We ran RPBE on r²SCAN geometries on Mn migration by the interstitial mechanism in TiSi2 (space group Fddd) (axes a < b < c) (remark: not checked against measurements) and found that its 3D migration barrier is 0.78 eV and its dissolution energy of Mn at the rate-limiting saddle point (reference: bulk manganese) is 2.74 eV. We ran HSE on Ag interstitial migration in m-hafnium dioxide (path: the lowest for long-range travel, charge +1) (remark: not checked against measurements) and found that its diffusion energy barrier is 2.58 eV. We ran r²SCAN on W diffusion via vacancies in NiSi (nickel monosilicide) (space group Pnma) (substitutional on the Ni site, paired with a Ni vacancy, b < a < c setting) (remark: not checked against measurements; activation energies built on it missed their lab check) and found that its migration barrier Em (∥ [010]) is 2.20 eV, its upper bound on the migration barrier for three-dimensional diffusion is 2.61 eV and its highest saddle-point energy for solute jumps, relative to the most stable solute–vacancy pair is 2.20 eV. When the Al adatom on Al-terminated L12 Al3Sc(110) (ideal cut, lowest-energy termination) is calculated with r²SCAN (remark: this method missed its lab check on pure metals' adatoms), the migration energy Em for motion along [001] is 1.07 eV, the Arrhenius activation energy for diffusion (formation + migration) in direction [001], stoichiometric material at 300 °C is 1.28 eV, the migration barrier across [001] is 0.78 eV and the Q⊥ (E_f + Em) for diffusion perpendicular to [001], stoichiometric crystal at 300 °C is 0.99 eV. We ran RPBE on complex of one Al atom on an Re site and one Re vacancy in AlRe2 (space group I4/mmm) (remark: the same calculation in r2SCAN missed its lab check on diffusion in compounds) and found that its migration barrier in the basal plane is 2.23 eV and its activation enthalpy of diffusion perpendicular to c, ΔHf + ΔHm, at stoichiometry and 300 °C is 5.04 eV. We ran optB86b-vdW on r²SCAN geometries on Al migration by the interstitial mechanism in Ta2N (space group P-31m) (remark: not checked against measurements) and found that its Em in the (001) plane is 1.55 eV, its 3D migration barrier is 2.24 eV, its dissolution energy of Al at the rate-limiting saddle point (reference: bulk aluminum) is 7.57 eV, its energy cost of the true interstitial over the most stable form, where it replaces a host atom on its site is 0.14 eV and its activation energy for migration as a true interstitial, with no stop on a host atom's site is 1.40 eV. When the Si vacancy on Si-terminated fluorite CoSi2(311) (non-reconstructed surface, lowest-γ termination) is calculated with RPBE (remark: the same calculation in r2SCAN missed its lab check on pure metals' adatoms; this ideal face wouldn't be stable in equilibrium), the migration energy Em for motion along [0-11] is 0.39 eV and the Arrhenius activation energy for diffusion (formation + migration) in direction [0-11], stoichiometric material at 300 °C is 0.69 eV. When Pt interstitial migration in diamond cubic elemental silicon (space group Fd-3m) (path: the lowest for long-range travel, charge 0) is calculated with r²SCAN (remark: an unconfirmed saddle), the diffusion energy barrier is 0.29 eV. We ran PBEsol on r²SCAN geometries on Ru diffusion via vacancies in TiN (titanium mononitride) (space group Fm-3m) (N-site substitutional–vacancy pair, vacancy also on the N site) (remark: not checked against measurements; activation energies built on it missed their lab check) and found that its 3D migration barrier is 2.72 eV and its highest saddle-point energy for solute jumps, relative to the most stable solute–vacancy pair is 0.52 eV. When diffusion of the Al self-interstitial in bulk CsCl-type NiAl is calculated with RPBE (remark: not checked against measurements; the defect's lowest form includes an antisite, and might come apart), the energy barrier for migration is 0.29 eV. When Cu migration by the vacancy mechanism in W (space group Pm-3n) (on W's site, paired with a vacancy of W) is calculated with optB86b-vdW on r²SCAN geometries (remark: not checked against measurements), the 3D migration barrier is 2.84 eV, the highest saddle-point energy for solute jumps, relative to the most stable solute–vacancy pair is 2.44 eV and the solute–vacancy binding enthalpy at 0 K (positive when the pair is bound) is 0.13 eV. We ran GGA-PBEsol on Ru interstitial migration in wurtzite aluminium nitride (space group P6_3mc) (path: the lowest for long-range travel within one plane, charge +2) (remark: not checked against measurements) and found that its diffusion energy barrier is 3.17 eV.